Computed values

1. gaseous MnF, name: manganese monofluoride: r2SCAN-D4//ωB97X-D3(BJ) (remark: not checked against measurements) vertical ionization energy 8.28 eV, adiabatic ionization energy 8.13 eV, vertical electron affinity 0.93 eV, adiabatic electron affinity 0.94 eV, anion vertical detachment energy 0.99 eV
2. non-crystalline Si$_{3}$N$_{4}$ functionalized with NH$_{2}$ at 4.3 groups/nm² and NH at 4.3 groups/nm², surface N atom (bonded to 3 Si; 3.7 Å below the adsorbate-free surface's top heavy atom) beside intact adsorbed Mo(NMe2)4, surface coverage 0.86 nm⁻²: r2SCAN ΔSCF on r2SCAN+rVV10 geometries (remark: its lab check passed, but had no case like this; one small patch, and a learned potential made the glass; the surface is metastable, as it has a lower form; partly dissociated, with a bond stretched by over 18%; a bond of the surface opens) core-level N 1s binding energy (from the vacuum level of the adsorbate-free surface, calibrated to one measured line) 401.24 eV, core-level N 1s binding-energy shift (relative to the substrate's own line) 0.22 eV, initial-state part of the N 1s shift (relative to the substrate's own line) 0.48 eV, final-state (screening) part of the N 1s shift (relative to the substrate's own line) -0.26 eV
3. C2H6 adsorbed on Si-terminated MnP-type RhSi(011) (axes b < a < c): detailed balance with unit sticking on r2SCAN+rVV10//rev-vdW-DF2 (remark: the same calculation in rev-vdW-DF2 missed its lab check on binding energies) log10 of the desorption rate constant in s⁻¹ (200 °C) 11.1, log10 of the desorption rate constant in s⁻¹ (300 °C) 11.5, log10 of the desorption rate constant in s⁻¹ (400 °C) 11.8
4. 4H-SiC [P6$_{3}$mc], N–F complex (N$_{C}$–F$_{C}$), 4H polytype, charge +1, spin 1/2, on the hexagonal site of C and the quasi-cubic site of C, about C1 symmetry, nucleus: C with 4 Si at 1.88 Å, 4.93 Å from the atom with the most spin: PBEsol on HSE06 geometries (remark: this charge is never the stable one) isotropic ¹³C hyperfine coupling a 31.8 MHz, axial ¹³C hyperfine coupling b (A∥ = a + 2b) 2.87 MHz, net spin on the atom (in its Voronoi cell) 0.034 electrons